{"formula": "tetragonal SrTiO₃(001) (clean, SrO-terminated)", "case": "etch step *OH + *OH → *O + H2O(g) (H2O forming from OH and a neighbouring OH; once the site has reacted with 2 HBr), periodic surface cell, 1.21 nm² in area", "xc": "r2SCAN+rVV10", "remark": "the saddle covers only a later part of the step", "O-H separation at the saddle point (bond formed in the reaction) [Å]": 1.17, "O-H separation at the saddle point (bond broken in the reaction) [Å]": 1.24, "O-Ti separation at the saddle point (bond broken in the reaction) [Å]": 5.65, "O-Sr interatomic distance at the saddle point, shorter of two bonds the reaction breaks [Å]": 2.64, "O–Sr distance at the saddle point, longer of two bonds broken by the reaction [Å]": 4.28, "lower limit of the imaginary vibrational frequency at the transition state [cm^-1]": 242}